GGA-PBE predicts that Cr21Tm5B4 in #191 has an a of 5.106 Å and a c of 17.98 Å.